First-principles data

Calculations on Fe3AlO6 (R3) (uniaxial [0001] strain of +1.6%) with rigid-ion Morse (force field) yield an energy difference ΔE with respect to the unstrained lattice of 2.154 meV atom⁻¹ and a uniaxial tensile stress (negative in compression) of 4.723 GPa.
With PBE+U, we obtain for EuPt4Tl2In2 (P63/mmc) a V/N of 22.1 A^3/atom.